Computed values

| compound | space group | case | functional | remark | result |
|---|---|---|---|---|---|
| H⁻ production by DEA to gas-phase NiHBr with NiBr as the neutral fragment | - | - | r2SCAN-D4//ωB97X-D3(BJ) | not checked against measurements | thermochemical threshold energy at 0 K 1.97 eV |
| the gas-phase reaction MoOCl → MoCl + O | - | - | r2SCAN-D4//PBE0-D3(BJ) | not checked against measurements | reaction enthalpy at 298 K 611.3 kJ/mol |
| gas-phase ion-pair formation e⁻ + InMe3(OH2) → InMe2(OH2)⁺ + CH3⁻ + e⁻ | - | - | CCSD(T)//ωB97X-D3(BJ) | not checked against measurements | thermochemical threshold energy at 0 K 7.93 eV |
| amorphous In-Ga-Zn-O (In:Ga:Zn = 2:2:1) | - | O atom (bonded to 1 In and 2 Ga; 3.89 Å from the defect) at interstitial H (charge +1; as a hydroxyl; nearest metals Ga at 2.4 Å, In at 2.5 Å, Ga at 2.7 Å, Ga at 2.8 Å and In at 3.2 Å) | DFT (r2SCAN) | such values missed their lab check; a learned potential made the glass | quadrupole coupling C_Q of ¹⁷O 4.52 MHz; field-gradient asymmetry η 0.68 |
| p(2×1)-O/Mo(110) (0.5 ML, threefold hollow) | - | F atom (bonded to 3 Mo of the surface) of reacted HF (split into F (on Mo) and H (on Mo)), adsorbed at an areal density of 0.89/nm² | r2SCAN ΔSCF on r2SCAN+rVV10 geometries | not checked against measurements; other products may be lower | core-level F 1s binding-energy shift (relative to F bonded to H in gaseous HF, after adding the adsorbate-free surface's work function) -4.49 eV; initial-state part of the F 1s shift (relative to F bonded to H in gaseous HF, after adding the adsorbate-free surface's work function) 1.11 eV; final-state (screening) part of the F 1s shift (relative to F bonded to H in gaseous HF, after adding the adsorbate-free surface's work function) -5.60 eV |
| cubic MgO | #225 | magnesium vacancy defect, charge state -1, S = 1/2, approximately C_4v symmetry | hybrid DFT (HSE06) | HSE06, which gave the structure, may spread the hole too far | net spin on all the Mg atoms -0.02 electrons; net spin on all the O atoms 1.02 electrons |
| tetragonal (P42/nmc) phase of Hf₀.₅Zr₀.₅O₂ doped with Sm on 12.5% of cation sites, with 3.12% of the O sites vacant for charge compensation | - | stress-free, Hf₁₄Zr₁₄Sm₄O₆₂ SQS supercell, one configuration | DFT (r2SCAN) | the same calculation in r2SCAN+rVV10 missed its lab check; the polar phase is strongly distorted; the tetragonal cell is distorted, and is tetragonal only on average; nearer to cubic than to tetragonal | energy relative to the polar Pca21 phase -22.4 meV per formula unit |
| wurtzite-type GaN with zinc substituted on 6.25% and molybdenum on 2.08% of the cation sites | - | stress-free, Ga₄₄Zn₃MoN₄₈ SQS supercell, one configuration | DFT-PBEsol | not checked against measurements | longitudinal sound speed along c at open circuit 7.67 km/s |
| O vacancy with added Cl near the interface of orthorhombic Hf0.5Zr0.5O2(100) on amorphous SiO2 | - | orthorhombic Hf₀.₅Zr₀.₅O₂ side, distance to interface 1 = 0.3 Å | DFT (r2SCAN) | one site in one model; shallow levels aren't counted; includes a wider rearrangement of the stack | stable charge with the Fermi level at the VBM of orthorhombic Hf0.5Zr0.5O2 2 e; stable charge with the Fermi level at the CBM of orthorhombic Hf0.5Zr0.5O2 -1 e |
| bixbyite In2O3 | Ia-3 | Be on In's site, on the In site with 6 O neighbours at a mean 2.19 Å, net spin 1 μB at charge 0 and 0 μB at charge -1 | DD-r2SCAN | the same atoms are lower as another defect; the host also self-traps holes; such values missed their lab check | emission width at 0 K (hole capture at charge -1) 0.45 eV |
| reaction Al(C2H5)2(Cp)* → Al(C2H5)(Cp)* + C2H5* on Al-terminated γ-TiAl(110) | - | - | rev-vdW-DF2 | this method puts whole depositions too far uphill | reaction energy (each species adsorbed separately) -0.21 eV |
| SiHF(ads) → SiF(ads) + H(ads) on Si-terminated NbSi₂(101̄2) | - | - | r2SCAN+rVV10//rev-vdW-DF2 | the same calculation in rev-vdW-DF2 missed its lab check; the surface itself rearranges | activation barrier from the adsorbed reactant 0.08 eV |
| 2H-WSe2 | P63/mmc | Sn on Se's site | hybrid DFT (HSE06) | - | zero phonon line (electron capture at charge 0) 0.87 eV; relaxation energy (electron capture at charge 0) 0.13 eV; mean phonon energy (electron capture at charge 0) 18 meV; lower bound on the Huang Rhys factor (electron capture at charge 0) 7.3; classical barrier to nonradiative capture (electron capture at charge 0) 1.01 eV; emission peak if radiative (electron capture at charge 0) 0.73 eV |
| interstitial Cu in amorphous Ti₄₂C₁₇N₄₁ | - | inserted into the largest voids, then relaxed, average over sites | PBEsol on r2SCAN geometries | the same calculation in r2SCAN missed its lab check; a learned potential made the glass; single hops understate the barrier to diffusion | barrier of the easiest single hop 0.79 eV; solution energy at the easiest hop's saddle (against bulk Cu) 1.22 eV |
| bare Ru(0001) | - | intact adsorbed SiH(NMe2)3, coverage 0.99 per nm² | r2SCAN on r2SCAN+rVV10 geometries | at best metastable, as a reacted form is lower | work function with the adsorbate 3.11 eV |
| bare (0001) surface of α-Al₂O₃ | - | C atom (bonded to 3 H and C) of intact adsorbed EtOH, adsorbed at an areal density of 0.73/nm² | HSE06 ΔSCF on r2SCAN+rVV10 geometries | - | core-level C 1s binding energy (from the vacuum level of the adsorbate-free surface, calibrated to one measured line) 290.53 eV |
| Si | #227 | ordered alloy with Ge substituting for 1 of 2 Si atoms, SiGe (F4̄3m), uncharged cell, stretched in the [111] direction with all other strains free to relax | DFT (r2SCAN) | - | strain energy (at 15% tensile strain) 207.7 meV/atom; strain energy (at 17.5% tensile strain) 265.3 meV/atom; strain energy (at 20% tensile strain) 323.4 meV/atom; strain energy (at 22.5% tensile strain) 379.3 meV/atom |
| the gas-phase dissociation WO2(NMe2)⁻ → WO(NMe2)⁻ + O | - | - | ωB97M-V//ωB97X-D3(BJ) | not checked against measurements; a ground state's spin is unsure | dissociation energy at 0 K 8.00 eV |
| La_Hf–V_O pair at the 180° domain wall lying in the (110) plane of the polar o-phase (Pca2₁) of HfO₂ | - | with the tetragonal pattern reversed and the polar layers in register, charge +1, defect at (0, 0, 0) and (0.25, -0.25, 0.25) of the non-polar parent's cell, 3-fold O site, one defect per 73 Å² of wall, wall moving with oxygen crossing the cation plane | r2SCAN on r2SCAN+rVV10 geometries | not checked against measurements; depends on the cell's width | barrier for the same area of wall without the defect 0.283 eV |
| hydroxylated m-HfO₂(001) surface at a bridging OH coverage of 7.6 nm⁻² | - | gain peak (mostly the O-H stretch of hydrogen-bonded OH bonded to two Hf; the lower in wavenumber of 2 such) in the infrared difference spectrum (after less before, reacting groups only, field normal to the surface, 20 cm-1 line width) of the step O-H* + HfCl4 → O-HfCl3* + HCl, 1.1 nm² per periodic cell | r2SCAN+rVV10 | not checked against measurements; the product may have lower forms | infrared intensity gained (per cell, as that of one line of the same height) 2.4 km/mol |
| hydroxylated (1̄11) surface of monoclinic ZrO₂ with 4.5 bridging OH groups per nm² | - | Zr atom (in C9H17N2Zr; bonded to 2 N and 5 C, and to 2 O of the surface) of the adsorbed product of the step O-H* + ZrCp(NMe2)3 → O-Zr(C5H5)(NMe2)2* + HNMe2, adsorbed at an areal density of 0.75/nm² | HSE06 ΔSCF on r2SCAN+rVV10 geometries | not checked against measurements; the product may have lower forms; less sure for a transition metal in a compound | core-level Zr 3d5/2 binding-energy shift (relative to Zr bonded to 3 N and 5 C in gaseous ZrCp(NMe2)3) 0.23 eV |
| the aqueous equilibrium [Co(NH3)4(H2O)2]²⁺ + NH3 ⇌ [Co(NH3)5(H2O)]²⁺ + H2O | - | - | PBE0-D3(BJ)/SMD//B3LYP-D4 with no outer waters | the same calculation in ωB97M-V/SMD missed its lab check; the method's mean absolute error on like measurements is 8.8 log units | log10 of the binding constant at 25 °C 3.4 |
| gas-phase dissociative electron attachment e⁻ + ZnH(NEtMe) → ZnH⁻ + NEtMe | - | - | PBE0-D3(BJ)//ωB97X-D3(BJ) | not checked against measurements | thermochemical threshold energy at 0 K 2.07 eV |
| gaseous TeOF2⁻ | - | doublet, anion of: difluorooxotellurium | ωB97X-D3(BJ) | - | harmonic wavenumber (mode 1 of 6 in ascending order) 122 cm-1; harmonic wavenumber (mode 2 of 6 in ascending order) 165 cm-1; harmonic wavenumber (mode 3 of 6 in ascending order) 279 cm-1; harmonic wavenumber (mode 4 of 6 in ascending order) 415 cm-1; harmonic wavenumber (mode 5 of 6 in ascending order) 438 cm-1; harmonic wavenumber (mode 6 of 6 in ascending order) 861 cm-1 |